First-principles data

Formula; Space group; System; Method; Remark; Net magnetic moment [μB/atom]
ErZnPb; F-43m; +3% biaxial strain in the (001) plane, other dimensions held; DFT (LDA); not the ground state; 0.74